Calculated properties

With DFT-PBEsol, we obtain for cotunnite (PbCl2) (Pnma) a low-frequency dielectric constant of 28.9. In the lab, it shows a static permittivity of 33.5 (273 K, 0.5-3 MHz).